Calculated properties

Q: What does r2SCAN give for U₂O₂Te (space group I4/mmm)?
A: The Te 5s electron count per atom (filled states) is 1.6, the centre of gravity of the occupied Te 5s states with respect to the Fermi energy is -12.15 eV, the Te 5p electron count per atom (filled states) is 4.4 and the centre of gravity of the occupied Te 5p states with respect to the Fermi energy is -3.71 eV.

Task: estimate the r2SCAN result for ZnCaSrSi₃ (space group Fmmm).
Answer: Zn 3d electron count per atom (filled states) 9.9, centre of gravity of the occupied Zn 3d states with respect to the Fermi energy -8.22 eV, Si 3p electron count per atom (filled states) 3.6 and centre of gravity of the occupied Si 3p states with respect to the Fermi energy -3.45 eV